Simulation summary

RhAc$_{2}$Br in R-3m, No. 166
functional: r2SCAN+rVV10
unscreened Drude plasma energy: 2.05 eV
smallest principal Drude plasma energy ħω_p: 0.69 eV
position of the lowest plasmon resonance: 4.87 eV
above-plasmon transparency window width: 0.00 eV
solar absorptance α$_{s}$ (opaque): 56 %
visible light transmittance of a 10 nm film: 48 %

CsCl-type caesium bromide
functional: r2SCAN+rVV10
atomic volume: 39 Å3/atom

C$_{22}$H$_{34}$CoN$_{2}$O$_{20}$Zn in P-1, No. 2
functional: DFT-HSE06
calculated E$_{g}$ (direct): 4.32 eV

HfTlRbS$_{3}$ in P2$_{1}$/m, No. 11
functional: DFT-HSE06
calculated E$_{g}$ (direct): 2.06 eV
calculated energy gap including spin-orbit interaction: 2.00 eV
calculated minimum vertical band gap in the presence of SOC: 2.05 eV

Sr6PtAg2 in P21/c
functional: DFT-r2SCAN
density of states at the Fermi level: 0.63 per eV per atom

Ba3Al3Si2 in Cmcm
functional: DFT-r2SCAN
worst-axis resistivity scaling figure of merit ρ$_{0}$ × λ: 128 ×10⁻¹⁶ Ω m²

C$_{18}$H$_{6}$F$_{18}$N$_{2}$ in P-1, No. 2
functional: r2SCAN+rVV10
hole mass along an axis tilted 2° from [1−10]: 2.4 m₀
effective hole mass m$_{h}$ parallel to [110]: 8.3 m₀

Al$_{5}$Pd$_{3}$Mg$_{2}$ in Cmc2$_{1}$, No. 36
functional: DFT-r2SCAN
atomic volume: 16 Å3/atom

PdNiAgO$_{4}$ in Imma, No. 74
functional: DFT-HSE06
size of the largest magnetic moment inside any nickel atomic sphere: 1.16 μ_B
size of the largest magnetic moment inside any oxygen atomic sphere: 0.11 μ_B

C$_{13}$H$_{14}$F$_{2}$N$_{6}$O$_{2}$ in P-1, No. 2
functional: r2SCAN+rVV10
conduction-band density-of-states effective mass: 3.4 m₀
300 K effective density of conduction-band states N$_{C}$: 1.6e+20 cm^-3
E$_{CB2}$ − E$_{CB1}$: 0.03 eV
hole effective mass m$_{p}$*: 7.0 m₀
hole DOS effective mass: 10 m₀
300 K effective density of valence-band states N$_{V}$: 8.3e+20 cm^-3

Ca2YMg6 in P6/mmm
functional: DFT-r2SCAN
calculated energy band gap: 0.0 eV

Pt$_{2}$PdNi$_{9}$ in P4/mmm, No. 123
functional: DFT-r2SCAN
theoretical density: 12 g/cm3

Zn$_{5}$Cu$_{2}$Pt in I4/mmm, No. 139
functional: DFT-r2SCAN
400–700 nm absorption cross section per volume of a sphere in water in the small-particle limit: 23 μm²/μm³
700–1350 nm absorption cross section per volume of a sphere in water in the small-particle limit: 1.8 μm²/μm³

Cr$_{2}$Al$_{4}$Zn$_{3}$O$_{12}$ in C2/m, No. 12
functional: r2SCAN+U
mean atoms-in-molecules (AIM) charge on Zn: 1.34 e
mean atoms-in-molecules (AIM) charge on Al: 2.58 e
mean atoms-in-molecules (AIM) charge on Cr: 1.85 e
mean atoms-in-molecules (AIM) charge on O: -1.50 e

AuZrGe$_{2}$ in P4/nmm, No. 129
functional: DFT-r2SCAN
average volume of zirconium atoms by Bader partitioning: 14.5 Å3
average volume of gold atoms by Bader partitioning: 19.1 Å3
average volume of germanium atoms by Bader partitioning: 19.5 Å3

NiCl$_{2}$F$_{2}$ in P4/mbm, No. 127
functional: r2SCAN+U+rVV10 shifted to the HSE06 gap
RI (long-wavelength limit): 1.77
high-frequency dielectric constant: 3.14
589 nm refractive index: 1.81
long-wavelength birefringence: 0.308
birefringence (λ = 589 nm): 0.335
Abbe no.: 30